Simulation summary

formula & case & theory & remark & shortest Co-Cu distance from the solute [angstrom] & shortest Co-Al distance from the solute [angstrom] & shortest Co-N distance from the solute [angstrom] & Hirshfeld-partitioned magnetic moment of solute Co [μ_B] & site volume of the Co solute from Voronoi tessellation [Å³] \\
\hline
Co-segregated Cu(111)/wz-AlN(0001) coincidence interface, Al-terminated & site of lowest segregation energy, one solute atom per 0.72 nm², near-coincidence match of 13:9 surface cells, in-plane rotation 13.9°, misfit accommodated by straining AlN -2.2% and -2.2% & r²SCAN & an idealized interface, with no sites tried inside the AlN & 2.49 & 2.67 & 2.83 & 1.79 & 12.8 \\